Task: estimate the r2SCAN-D4//PBE0-D3(BJ) result for the gas-phase reaction BiH3 → BiH + H2 (remark: not checked against measurements; spin-orbit coupling is treated only roughly).
Answer: ΔH_298K for the reaction 13.6 kJ/mol

Task: estimate the ωB97X-D3(BJ) result for the gas-phase reaction Mo(CO)5 + SiH3OH → MoH(OSiH3)(CO)5 (second reactant: a molecular model of a lone silanol, in its smallest model; surface modeled: silica).
Answer: H–O distance in the product (broken bond) 3.64 Å, H–O Mayer bond order in the product (broken bond) 0.00, length of the newly formed Mo–H bond in the product 1.72 Å, Mo-H Mayer BO (bond formed, product) 0.69, length of the newly formed Mo–O bond in the product 2.08 Å and Mo-O Mayer BO (bond formed, product) 0.69

Q: What does BEEF-vdW on rev-vdW-DF2 geometries give for an ordered monolayer of the carboxylic acid C9H18O2 (R-COOH → RCOO* + H*, R = octyl, H* on a surface anion) on HfO<sub>2</sub>(001) (monoclinic, clean surface) (3.79 molecules per nm², 1 per cell) (remark: not checked against measurements; includes a rearrangement of the surface)?
A: The SAM formation energy per molecule vs the unfunctionalized surface and gas-phase precursor (negative if exothermic) is -2.22 eV.

Q: What does RPBE give for a 2-atom Ag cluster on θ-TaN(0001), with a full layer of NH in the places of the next N (lowest form found, unreacted with the surface) (remark: the same calculation in r2SCAN+rVV10 missed its lab check; an idealized termination)?
A: The energy gain per atom on clustering of isolated adatoms (positive if clustering is favourable) is 0.65 eV, the single-atom removal energy, referenced to an isolated adatom on the surface is 1.30 eV, the formation energy per atom with respect to bulk metal is 1.19 eV and the per-atom atomisation energy of the adsorbed cluster into gas-phase atoms, leaving the clean slab is 0.82 eV.

Q: What does RPBE ΔSCF on r2SCAN+rVV10 geometries give for an O atom (bonded to C, and to 2 Mo of the surface) of intact adsorbed butanal on bare Mo(110) slab (coverage 0.89 per nm²) (remark: not checked against measurements)?
A: The core-level O 1s binding-energy shift (relative to O bonded to C in gaseous butanal, after adding the adsorbate-free surface's work function) is -2.46 eV.

Task: estimate the rev-vdW-DF2//r2SCAN+rVV10 result for the reaction HBr(g) → Br(surface) + 1/2 H2(g) on initially clean RuAl(110) after adsorption of 1.0 Br atoms per nm² (1.00 nm² cell) (remark: r2SCAN+rVV10 missed its lab check; r2SCAN+rVV10's magnetism here may be an artefact).
Answer: mean energy change of the reaction on going from zero to this coverage -1.72 eV

Q: What does B2GP-PLYP-D3(BJ)//ωB97X-D3(BJ) give for the gas-phase dissociative ionization e⁻ + GaH2(OSiMe3) → GaH(OSiMe3) + H⁺ + 2 e⁻ (remark: not checked against measurements)?
A: The thermochemical onset at 0 K is 16.84 eV.

Task: estimate the CCSD(T)//ωB97X-D3(BJ) result for gaseous Co(OAc) (name: (acetato)cobalt) (remark: not checked against measurements).
Answer: VDE of the anion after isomerisation 2.00 eV

Q: What does LAK ΔSCF on r2SCAN geometries give for an O atom (of a hydroxyl; neighbours Zn at 2.09 Å (which has 4 O), Zn at 2.10 Å (4 O), In at 2.21 Å (5 O); H at 0.983 Å; 0.98 Å from the defect) at an O vacancy holding two H (charge +2; as one H on metal and a hydroxyl; the missing O was bonded to 3 In and 1 Ga; nearest metals Ga at 1.8 Å, In at 2.3 Å, In at 2.3 Å, In at 2.3 Å and In at 3.5 Å) in amorphous In-Ga-Zn oxide (In:Ga:Zn = 5:1:3) (remark: a learned potential made the glass; without the cell's charged background, about 0.2 eV higher per unit of positive charge)?
A: The core-electron binding energy shift ΔCEBE of O 1s from the O mean in the defect-free film is 1.75 eV.

Q: What does ωB97X-D3(BJ) give for the transition state of the gas-phase reaction Mo(MeCp)(CO)(NO) + B(OH)(OSiH3)2 → MoH(OB(OSiH3)2)(MeCp)(CO)(NO) (singlet path; second reactant: a molecular model of boron's hydroxyl; surface modeled: silica)?
A: The abs(ν<sub>imag</sub>) is 1305 cm⁻¹, the C···H separation in the additional bonding contact between the reactants is 1.76 Å, the Mayer bond order of the additional C–H bond between the two reactants is 0.21 and the overall charge on the first reactant's atoms by Hirshfeld (stockholder) partitioning is 0.19 e.

Task: estimate the ωB97M-V//ωB97X-D3(BJ) result for the gas-phase dissociative ionization e⁻ + GeH2(NH2) → GeH(NH2)⁺ + H + 2 e⁻ (remark: not checked against measurements).
Answer: thermochemical onset at 0 K 10.35 eV

Task: estimate the LDA + Kubo-Greenwood on PBEsol geometries result for randomly placed interstitial O atoms in Al<sub>3</sub>Ru<sub>2</sub> (I4/mmm) (6.0 per 100 lattice sites, atoms at rest, averaged over directions) (remark: not checked against measurements; over 15% unsure, as the sampled cells differ; a cell changed shape, which a film might not allow).
Answer: residual electrical resistivity 85.2 μΩ·cm and ratio of residual resistivity ρ<sub>0</sub> to defect content 14 μΩ cm per % of sites

Q: What does DFT-r2SCAN give for an O atom (bonded to 3 In and 1 Ga; 2.95 Å from the defect) at an O vacancy holding one H (charge -1; as H on metal; the missing O was bonded to 2 Ga and 2 Zn; nearest metals Zn at 1.3 Å, Zn at 1.6 Å, Ga at 2.3 Å, In at 2.8 Å and Ga at 3.2 Å) in amorphous InGaZnO4 (cooled at 3 K/ps) (remark: such values missed their lab check; a learned potential made the glass; it may ionize in a larger cell; metals trap two of the electrons, and in HSE06 such forms are almost never as stable as charge +1)?
A: The C_Q (e²qQ/h) of ¹⁷O is -2.54 MHz and the asymmetry parameter η of the electric field gradient tensor is 0.77.

Task: estimate the r2SCAN+rVV10 result for the reaction HfCl3* + F* → Hf vacancy + HfFCl3(g) at a top Hf atom (originally bonded to 6 F) on HfF<sub>4</sub>(100) surface (1.52 nm² cell) (remark: not checked against measurements; a state may be metastable).
Answer: ΔE<sub>des</sub> of the etch product 3.01 eV

Task: estimate the PBE0-D3(BJ) result for the gas-phase reaction Zn(iBu)Cl → ZnHCl + Me2C=CH2 (remark: not checked against measurements).
Answer: ΔH_298K for the reaction 103.0 kJ/mol and ΔS<sub>rxn</sub> at 298 K and 1 bar 151 J/(mol K)

Task: estimate the PBE0-D4//rev-vdW-DF2 result for the sublimation Ga2(C6H14NO)2(tBu)4(s) → Ga2(C6H14NO)2(tBu)4(g) (C6H14NO has SMILES CC(C)(C)NCC[O-]) (molecular crystal, space group P21/c, 2 formula units per primitive cell) (remark: the same calculation in rev-vdW-DF2 missed its lab check on differences between like compounds).
Answer: energy of sublimation in the static-lattice approximation 132.1 kJ/mol, enthalpy of sublimation at 298 K, estimated as the static sublimation energy minus 2RT 127.2 kJ/mol and D4 dispersion correction to the static sublimation energy 151.0 kJ/mol

Task: estimate the r2SCAN-D4//PBE0-D3(BJ) result for the gas-phase reaction BCl2(OEt) → BCl(OEt) + Cl (remark: not checked against measurements).
Answer: BDE at 298 K 489.2 kJ/mol

Q: What does DFT-HSE06 give for O interstitial in an amorphous In-Ga mixed oxide (In:Ga = 3:1 by moles of metal) (at a site where it rests at charge 0 as a peroxide ion, with O bonded to In at 2.16 Å, In at 2.25 Å, In at 2.45 Å, and O bonded to Ga at 2.01 Å, In at 2.10 Å) (remark: a learned potential made the glass; not checked against measurements, and a related check on crystals missed; one site in one model)?
A: The (0/2-) thermodynamic transition level above the valence band edge is 1.73 eV.

Task: estimate the ωB97M-V/SMD//B3LYP-D4 result for H<sub>3</sub>PO<sub>4</sub>-assisted hydrolysis of the Si–O bond in the SiO<sub>2</sub> cluster model Si(OH)<sub>3</sub>-OSi(OH)F<sub>2</sub> in aqueous solution (3 further explicit waters, etchant at 1 mol/L, associative path) (remark: this method missed its lab check).
Answer: gas-phase electronic energy component of the Gibbs free energy of activation at 25 °C 57.0 kJ/mol, solvation part of ΔG<sub>act</sub> (continuum model, T = 25 °C) 7.2 kJ/mol, ΔZPE term of the free-energy barrier ΔG‡ at 25 °C 4.6 kJ/mol, thermal enthalpy term in the activation free energy at 25 °C -5.4 kJ/mol and entropic component of the activation free energy (−TΔS, 25 °C) 12.6 kJ/mol

Task: estimate the r2SCAN-D4/SMD//B3LYP-D4 with 12 explicit outer waters result for H⁺ release from aqueous [Al(SO<sub>4</sub>)(H<sub>2</sub>O)<sub>5</sub>]⁺ to form dissolved [Al(SO<sub>4</sub>)(OH)(H<sub>2</sub>O)<sub>4</sub>] (ligand, in any protonation state: sulfate) (remark: the same calculation in ωB97M-V/SMD missed its lab check; the method's mean absolute error on like measurements is 2.6 log units).
Answer: pKa (25 °C) 4.4

Q: What does LC-ωPBE-D3(BJ)/SMD//B3LYP-D4 give for the silicon nitride wet-etch step in which water, aided by H<sub>3</sub>PO<sub>4</sub>, cleaves the Si-N bond of the model cluster SiF<sub>3</sub>-NHSiH<sub>3</sub> in aqueous solution (3 further explicit waters, etchant at 1 mol/L, associative path) (remark: this method missed its lab check; no saddle was found, so a constrained structure stands in for it)?
A: The activation free energy from the separated reactants to the first transition state (Si–O bond formation) at 25 °C is 27.5 kJ/mol and the free-energy change at 25 °C on going from the separated reactants to the sixth transition state (cleavage of the Si-N bond) is 3.6 kJ/mol.

Task: estimate the RPBE ΔSCF on r2SCAN+rVV10 geometries result for an F atom (bonded to Si of the surface; one of 2 alike) of reacted F2 (split into 2 × F (on Si)) on pristine (010) facet of Pnma NiSi (smallest lattice constant b) (coverage 0.89 per nm²) (remark: not checked against measurements; the thin slab distorts; the surface is metastable, as it has a lower form; other products may be lower).
Answer: shift in the fluorine 1s binding energy with respect to fluorine bonded to fluorine in gaseous F<sub>2</sub>, once the adsorbate-free surface's work function is added -7.19 eV

Task: estimate the RPBE//rev-vdW-DF2 result for the reaction Ru(tmm)(CO)3* → Ru(CH2C(CH)CH2)(CO)3* + H* on Ru(0001) precovered with 7.5 H per nm² (1.59 nm² cell, tmm: trimethylenemethane) (remark: an adsorbed state may be short-lived).
Answer: E<sub>a</sub> from the adsorbed reactant 0.33 eV

Task: estimate the DFT (LDA) result for monoclinic (P21/c) Hf0.5Zr0.5O2 with Lu on 6.25% of the cation sites and compensating vacancies on 1.56% of the O sites (stress-free, one quasi-random Hf15Zr15Lu2O63 cell) (remark: not checked against measurements).
Answer: mean high-frequency relative permittivity 5.07